First-principles data

With r²SCAN, we obtain for Os on Hf's site in monoclinic HfO2 (space group P21/c) (charge -2) (remark: such values missed their lab check) an initial-state O 1s core-level binding energy shift relative to the pristine crystal for an atom 2.9 Å from the defect center of -1.05 eV, an initial-state O 1s core-level binding energy shift relative to the pristine crystal for an atom 3.4 Å from the defect center of -0.33 eV, an initial-state O 1s core-level binding energy shift relative to the pristine crystal for an atom 3.6 Å from the defect center of -0.36 eV and an initial-state O 1s core-level binding energy shift relative to the pristine crystal for an atom 4.3 Å from the defect center of -0.52 eV.